Formula & Space group & Functional & Remark & Energy of mixing from Fe4PdNi5 and Mn4PdNi5 in the Pmmm structure [meV/atom] \\
\hline
MnFe3PdNi5 & Pmm2 & DFT (LDA) & doubtful: it includes the strain energy of another functional's geometry & -3.804 \\